According to RPBE with the computational hydrogen electrode, Rh3Ag/Ir/Ru(0001) under +2% strain has an overpotential for ORR of 1.26 V.
At the DFT-PBE level, the (111) surface plane of CsCl-type ScIr shows a work function Φ of 3.8 eV.
At the r2SCAN+rVV10 level, the (0001) surface plane of hexagonal Ba3MgS3Cl2 (P63/mcm) (another cut) (remark: perhaps lowered by a distortion) shows a surface energy per unit area of 0.6 J m-2.
At the DD-r2SCANH with spin-orbit coupling level, matlockite-type lanthanum oxychloride shows a theoretical E_g of 6.7 eV.
At the DFT (r2SCAN) level, trigonal V2ZnGaN (P3m1) shows a calculated density of 6.76 g/cm³, an energy above the convex hull of competing phases of 70 meV per atom, an E_coh of 4.31 eV per atom and a density of states at the Fermi energy of 0.62 per eV per atom.
According to DFT-PBEsol, a 1.4-µm-thick Ga4AsP3 layer doped at 1 × 10¹⁵ cm⁻³ has an energy of formation from the binary constituents of 6.5 meV per atom.
At the r2SCAN+rVV10 level, Rb2CaMgCl6 (P-3m1) shows a calculated density of 2.62 g/cm³, an energy above the convex hull of competing phases of 41 meV per atom and an E_coh of 3.78 eV per atom.
According to r2SCAN+rVV10, MgHfN2 (R-3m) has a net magnetic moment μ of 0.0 μB per atom.
According to DFT (r2SCAN), Rh7B3 (P63mc) has a calculated density of 10.78 g/cm³, an energy above the convex hull of competing phases of 19 meV per atom, an E_coh of 5.93 eV per atom and a density of states at the Fermi energy of 0.96 per eV per atom. In the lab, Rh7B3 (P63mc) shows a density of 10.823 g/cm³ (X-ray).
At the vdW-DF-cx level, MgSnI4 (C2/m) shows an average volume per atom of 37 Å³/atom.
At the DFT (r2SCAN) level, trigonal HfCdB (P-3m1) shows a calculated density of 10.64 g/cm³, an energy above the convex hull of competing phases of 6 meV per atom, an E_coh of 5.10 eV per atom and a density of states at the Fermi energy of 0.22 per eV per atom.
At the r2SCAN+rVV10 level, trigonal BaInGeH (P3m1) shows a calculated density of 5.76 g/cm³, an energy above the convex hull of competing phases of -34 meV per atom and an E_coh of 3.41 eV per atom.
According to HSE06+D3, monoclinic LuOAt (C2/m) has a net magnetic moment μ of 0.0 μB per atom.
According to r2SCAN+rVV10, rhombohedral sodium hexafluoroplumbate (R-3) has a CBM effective mass of 1.01 m₀.
According to DFT (r2SCAN), rock salt zirconium mononitride has a heat of formation of -1.9 eV per atom. When ZrN (Fm-3m) is measured, the formation enthalpy is -365.3 kJ/mol (298.15 K).
At the DFT (r2SCAN) level, tetragonal EuCuSeF (P4/nmm) shows a theoretical E_g^dir of 0.33 eV.